DFT results

Formula & Space group & System & Theory & Remark & Result & experiment \\
\hline
BaTiS3 & Cmc21 & (110) surface & r2SCAN & perhaps lowered by a distortion & E_surf 0.31 J m⁻² & - \\
hematite (ferric oxide) & - & - & r2SCAN+U & - & max. atomic moment 3.89 μ_B; saturation magnetization 0.00 T; energy change from FM to the most stable non-FM ordering -253.8 meV per magnetic atom & ordered moment = 4.9 μB (α, for Fe), saturation magnetisation = 0.00314 T (hematite (α), approximate, weak ferromagnetism) \\
Hf25Zr6FeC32 & Pm-3m & - & PBEsol & - & computed band-gap energy 0.00 eV & - \\
LaRuSiO5 & Pbam & - & r2SCAN & - & crystallographic density Dx 6.21 g/cm3; energy relative to the most stable decomposition products 122 meV per atom; atomisation energy per atom 6.25 eV atom⁻¹ & - \\
BaBiCuF7 & P2/c & - & r2SCAN & - & formation energy from the elements -2.87 eV atom⁻¹ & - \\
VCo4 & I4/m & - & r2SCAN & - & average volume per atom 11.2 A^3/atom & - \\
(01-11) Ti4Al2N surface & P-3m1 & - & r2SCAN & - & E_vac − EF 4.01 eV & - \\
NbRuS4 & C2/m & - & r2SCAN+rVV10 & - & crystallographic density Dx 4.69 g/cm3; energy relative to the most stable decomposition products 77 meV per atom; atomisation energy per atom 5.20 eV atom⁻¹ & - \\
Ta4NiH5 & Pbcm & - & a learned potential, on a structure that the potential relaxed and DFT didn't & - & volume of the MLFF-optimized structure without DFT optimization 9.40 A^3/atom; MLFF formation energy E_form of the MLFF-optimised structure without DFT re-optimisation -0.127 eV atom⁻¹; machine-learned force field energy above the hull of competing phases (MLFF-optimised geometry, not optimised by DFT) 65 meV per atom & - \\
IrCuSi2 & P21 & - & r2SCAN & - & average volume per atom 13.3 A^3/atom & - \\
Ti2VFe3 & P63/mmc & - & PBEsol & - & elastic shear modulus 73 GPa; modulus of elasticity in tension 195 GPa & - \\
TiSn2As4 & I-4 & - & r2SCAN+rVV10 & - & average volume per atom 26.4 A^3/atom & - \\
LaRuSi & P4/nmm & - & r2SCAN+rVV10 & - & crystallographic density Dx 6.98 g/cm3; atomisation energy per atom 6.08 eV atom⁻¹; electronic density of states at the Fermi level N(EF) 0.73 per eV per atom & - \\
Y2Ni2O5 & C2/m & - & r2SCAN+U & - & average volume per atom 11.4 A^3/atom & - \\
Li2VN2 & P42/nmc & double counting: following, bands: r2scan, kelvin: 600 & r2SCAN+DMFT at 600 K, paramagnetic & - & Eg (DMFT, paramagnetic) 0.0 eV; largest dynamically screened local magnetic moment along a single axis in the paramagnetic phase (DMFT) 0.50 μ_B; largest DMFT instantaneous on-site magnetic moment (z component) 1.66 μ_B & - \\
MnFeN & P31m & - & LDA & - & elastic shear modulus 77 GPa; modulus of elasticity in tension 196 GPa & - \\
CrV2O7 & C2/c & (53-1) surface & r2SCAN & - & ionization potential (IP) 7.49 eV & - \\
CoNb8N9 & P-6m2 & - & PBEsol & - & elastic shear modulus 165 GPa; modulus of elasticity in tension 419 GPa & - \\
Ni2Pd2PtAg & P4/mmm & double counting: fixed, bands: pbesol, kelvin: 600 & PBEsol+DMFT at 600 K with a fixed double counting & - & magnetic-ion contribution to the states at the poorer edge of the DMFT gap (0 if there is no gap or a wide band sets it) 0.00 % & - \\
Mn2GaSi & C2/m & - & r2SCAN & the magnetic order is undecided & total magnetic moment per atom 0.00 μB per atom & - \\
LaYCu2Te5 & P2/m & non-spin-polarized & r2SCAN+rVV10 & - & formation energy from the elements -0.91 eV atom⁻¹ & - \\
Pb2OsO4 & P42/mbc & - & r2SCAN & - & max. atomic moment 0.92 μ_B; saturation magnetization 0.00 T; energy change from FM to the most stable non-FM ordering -65 meV per magnetic atom & - \\
Sr2GeO3 & P21/c & - & r2SCAN & - & formation energy from the elements -2.49 eV atom⁻¹ & - \\
NiAlBO4 & Pnma & - & HSE06 & - & elastic modulus E at the HSE06 level 307 GPa; elastic shear modulus 123.4 GPa; Heyd–Scuseria–Ernzerhof (HSE06) bulk modulus B 201 GPa & - \\